Simulation summary

Compound & Space group & Case & expt. & Functional & Remark & Conduction-band effective mass [m_e] \\
\hline
ordered Ga$_{0.875}$Al$_{0.125}$S & No. 156 & +2% isotropic strain within the (0001) plane & - & mBJ & - & 0.76 \\
GaScBr$_6$ & No. 225 & at the lattice parameters of YGaBr$_6$ & - & DFT-r2SCAN & - & 0.23 \\
rhombohedral Se & No. 148 & P = 4.5 GPa & - & DFT (LDA) & doubtful & 0.29 \\
Zn3InAlS6 & R3 & on the lattice of Zn3InAlSe6 & - & DFT-HSE06 & - & 0.23 \\
Ge & No. 96 & biaxially strained by +1% in the (001) plane, cell otherwise fixed & unstrained Ge (Fd-3m): electron mass 0.08 m_e (smallest effective mass) & r2SCAN+rVV10 & - & 0.09 \\
HfO$_2$ & No. 29 & -0.75% uniaxial deformation along [001] & - & DFT-r2SCAN & - & 1.90 \\
Zn$_2$SnCdTe$_4$ & No. 39 & - & - & DFT-r2SCAN & - & 0.23 \\
Cs2Au2SeS5 & C2 & - & - & DFT-r2SCAN & - & 0.62 \\
ordered Cd$_{0.375}$Hg$_{0.625}$O & No. 1 & P = 8 GPa & - & rev-vdW-DF2 & - & 2.50 \\
HfZrMo4O16 & C2 & - & - & vdW-DF2 & - & 1.69 \\
BaSr3SeTe3 & Amm2 & +1% biaxial strain in the (010) plane & - & mTASK & doubtful & 0.39 \\
ScYO$_4$ & No. 8 & -1% isotropic strain within the (001) plane & - & rSCAN & - & 1.54 \\